With r²SCAN, we obtain for a phosphorus atom occupying a carbon lattice site (P<sub>C</sub>) in C2 Ge1 Nb4 Si1 (P-6m2, hexagonal) (substituted fraction x = 1/8) a length of lattice vector a of 3.298 angstrom, a c of 12.32 angstrom, a mean dopant-site bond length (CN = 6) of 2.368 angstrom and an atomic volume change ΔΩ/Ω<sub>0</sub> of 2.599 %.

With r²SCAN, we obtain for a titanium atom occupying a rhodium lattice site (Ti<sub>Rh</sub>) in B2 RhIn (substituted fraction x = 1/16) a length of lattice vector a of 3.215 angstrom, a mean dopant-site bond length (CN = 8) of 2.836 angstrom and an atomic volume change ΔΩ/Ω<sub>0</sub> of 1.002 %.